GaSe, sheet | DFT (PBE) | calculated bandgap energy: 2.1 eV
Cs2Pb2Br5I [Cmmm], +1.6% biaxial strain in the (010) plane, other dimensions held | HSE06@PBE | calculated bandgap energy: 2.1 eV
Bi1 O6 Pb2 Ta1 [Amm2, No. 38], biaxially strained by +0.8% in the (001) plane | HSE06@PBE | calculated bandgap energy: 2.7 eV
Li5 Na1 P2 [P3m1, No. 156], biaxially strained by -1% in the (0001) plane | GW (G0W0 from PBE) | calculated bandgap energy: 1.6 eV
Ge1 Sn1 [P63mc, No. 186], +2.4% strain along the [0001] axis, no transverse cell relaxation | PW91 | calculated bandgap energy: 0.0 eV
Ba1 F4 Sr1 [Fd-3m, No. 227] | HSE06@PBE | calculated bandgap energy: 8.5 eV
Si5 Sn1 [P21/m, No. 11], biaxially strained by +1% in the (001) plane | DFT (PBEsol) | calculated bandgap energy: 0.2 eV
Ni3 Pt1 [Pm-3m, No. 221], constrained to the MnNi3 lattice | DFT (PBEsol) | calculated bandgap energy: 0.0 eV